Calculated properties

Within rev-vdW-DF2, 6-atom Fe cluster on clean Si(100), p(2×2) asymmetric-dimer reconstruction (most stable cluster geometry obtained, surface reaction not included) (remark: the same calculation in r2SCAN+rVV10 missed its lab check; an atom lies within the surface; the lowest form lies wholly beneath the top layer; includes a change of depth between the clusters; a larger cell may hold a lower, longer shape; rests on an intact structure that is metastable against reacting with the surface; a cluster reacted with the surface in this method; its magnetic state differs between methods; the flat form isn't level) is found to have a dissociation energy into adsorbed 3-atom and 3-atom clusters of 2.54 eV.